DFT results

formula; symmetry; system; theory; surface energy σ [J m⁻²]
TiAuAl(11-20); No. 187; 10.9 Å film; GGA-PBEsol; 1.84